At the r2SCAN+rVV10//rev-vdW-DF2 level, the reaction Rh(acac)3* → Rh(CH3C(O)CHC(CH2)O)(acac)2* + H* on Rh(111) precovered with 23.5 B per nm² (1.57 nm² cell, acac: acetylacetonate) (remark: the same calculation in rev-vdW-DF2 missed its lab check on clean surfaces' barriers; the layer has a lower arrangement that the search missed; the surface itself rearranges; the search may have missed a lower arrangement of the layer; the slab's lower magnetic state isn't used; the clean surface's cell may differ in width) shows a ΔΔE_TS (covered − clean, each vs. gas phase) of 2.20 eV.

At the rev-vdW-DF2 level, the reaction H2* + F* → HF* + H* on Mo(110) precovered with 8.0 O per nm² (in-plane cell area 1.12 nm²) (remark: this method missed its lab check on clean surfaces' barriers; it binds differently on the clean surface; the clean surface's value is doubtful) shows a ΔΔE_TS (covered − clean, each vs. gas phase) of 0.63 eV.

At the rev-vdW-DF2 level, the reaction Ru(EtCp)(dmpd)* → Ru(dmpd)* + (EtCp)* on Ru(0001) precovered with 5.0 H per nm² (1.59 nm² cell, dmpd: 2,4-dimethylpentadienyl) (remark: this method missed its lab check on clean surfaces' barriers; the search may have missed a lower arrangement of the layer; DFT didn't follow the whole path; the saddle is mainly another motion than the bond's breaking; the clean surface's value is doubtful) shows a ΔΔE_TS (covered − clean, each vs. gas phase) of 0.20 eV.

According to r2SCAN+rVV10//rev-vdW-DF2, Mo–Cl bond cleavage (MoCl* → Mo* + Cl*) on the O-covered (12.1 atoms/nm²) Si termination of tetragonal MoSi2(112) (in-plane cell area 1.24 nm²) (remark: the same calculation in rev-vdW-DF2 missed its lab check on clean surfaces' barriers; the layer has a lower arrangement that the search missed; the saddle has no imaginary mode on a rigid slab; the surface itself rearranges; the layer rearranges into a higher form than its reference, and a lower one may exist; may include a further rebuilding of the surface) has a ΔΔE_TS (covered − clean, each vs. gas phase) of 1.15 eV.